With HSE06 on r2SCAN geometries, we obtain for an O atom (bonded to 2 In and 1 Ga; 3.39 Å from the defect) at an O vacancy (charge +2; the missing O was bonded to 2 In and 1 Zn; nearest metals In at 2.2 Å, Zn at 2.5 Å, Ga at 2.9 Å, In at 3.4 Å and Zn at 3.5 Å) in a-InGaZnO4 cooled at a rate of 3 × 10¹² K/s (remark: such values missed their lab check; a learned potential made the glass; the sign means little, as η is near 1) a ¹⁷O C_Q of -4.26 MHz.